{"compound": "F-43m AlAs containing 3.4×10²⁰ cm⁻³ of Zn_Al defects (1.56% of Al sites)", "system": "periodic array of neutral dopants, at the undoped r2SCAN lattice, no spin-orbit coupling", "method": "TASK on r2SCAN geometries", "remark": "the same calculation in HSE06 missed its lab check", "optical effective mass (undoped host with as many holes in rigid bands) [m_e]": 0.539, "unscreened plasma energy (undoped host with as many holes in rigid bands) [eV]": 0.934}
{"compound": "heavily Zn-doped InAlP2 (P-4m2) with 6.25% substitution on the In sublattice (6.8×10²⁰ cm⁻³)", "system": "ordered alloy, periodic array of neutral dopants, at the undoped r2SCAN lattice, no spin-orbit coupling", "method": "TASK on r2SCAN geometries", "remark": "the same calculation in HSE06 missed its lab check", "optical effective mass (undoped host with as many holes in rigid bands) [m_e]": 0.646, "unscreened plasma energy (undoped host with as many holes in rigid bands) [eV]": 1.21}
{"compound": "InAlP2 (P-4m2) with C replacing 3.12% of the P atoms, i.e. 6.8×10²⁰ C atoms per cm³", "system": "ordered alloy, periodic array of neutral dopants, at the undoped r2SCAN lattice, no spin-orbit coupling", "method": "r2SCAN", "remark": "the same calculation in HSE06 missed its lab check", "optical effective mass (undoped host with as many holes in rigid bands) [m_e]": 0.661, "unscreened plasma energy (undoped host with as many holes in rigid bands) [eV]": 1.19}
{"compound": "Ta-substituted 2H-MoTe2 (P63/mmc, 2% of Mo replaced, N_Ta = 2.6×10²⁰ cm⁻³)", "system": "bulk layered crystal, periodic array of neutral dopants, at the undoped r2SCAN+rVV10 lattice, no spin-orbit coupling", "method": "LAK on r2SCAN+rVV10 geometries", "remark": "the same calculation in HSE06 missed its lab check", "optical effective mass (undoped host with as many holes in rigid bands) [m_e]": 1.13, "unscreened plasma energy (undoped host with as many holes in rigid bands) [eV]": 0.562}
{"compound": "F-43m BP with [S_P] = 2.7×10²¹ cm⁻³ (6.25% of P sites)", "system": "periodic array of neutral dopants, at the undoped r2SCAN lattice, no spin-orbit coupling", "method": "r2SCAN", "remark": "the same calculation in HSE06 missed its lab check", "optical effective mass (undoped host with as many electrons in rigid bands) [m_e]": 0.443, "unscreened plasma energy (undoped host with as many electrons in rigid bands) [eV]": 2.89}
{"compound": "zinc-doped GaAlAs2 (P-4m2) with [Zn_Ga] = 1.4×10²¹ cm⁻³ (12.5% of that sublattice)", "system": "ordered alloy, periodic array of neutral dopants, at the undoped r2SCAN lattice, no spin-orbit coupling", "method": "TASK on r2SCAN geometries", "remark": "the same calculation in HSE06 missed its lab check", "optical effective mass (undoped host with as many holes in rigid bands) [m_e]": 0.503, "unscreened plasma energy (undoped host with as many holes in rigid bands) [eV]": 1.94}
{"compound": "fluorine-doped cubic SrTiO3 (space group Pm-3m), 2.08% O-site substitution, 1.0×10²¹ cm⁻³", "system": "periodic array of neutral dopants, at the undoped r2SCAN lattice, no spin-orbit coupling", "method": "TASK on r2SCAN geometries", "remark": "the same calculation in HSE06 missed its lab check; forms that distort the whole host were lower", "optical effective mass (undoped host with as many electrons in rigid bands) [m_e]": 0.761, "unscreened plasma energy (undoped host with as many electrons in rigid bands) [eV]": 1.38}
{"compound": "N-substituted 2H-MoS2 (P63/mmc, 2.08% of S replaced, N_N = 7.7×10²⁰ cm⁻³)", "system": "bulk layered crystal, periodic array of neutral dopants, at the undoped r2SCAN+rVV10 lattice, no spin-orbit coupling", "method": "LAK on r2SCAN+rVV10 geometries", "remark": "the same calculation in HSE06 missed its lab check", "optical effective mass (undoped host with as many holes in rigid bands) [m_e]": 0.853, "unscreened plasma energy (undoped host with as many holes in rigid bands) [eV]": 1.11}
{"compound": "AlP (F-43m) with Mg on 6.25% of the Al sites (1.5×10²¹ cm⁻³)", "system": "periodic array of neutral dopants, at the undoped r2SCAN lattice, no spin-orbit coupling", "method": "r2SCAN", "remark": "the same calculation in HSE06 missed its lab check", "optical effective mass (undoped host with as many holes in rigid bands) [m_e]": 0.666, "unscreened plasma energy (undoped host with as many holes in rigid bands) [eV]": 1.77}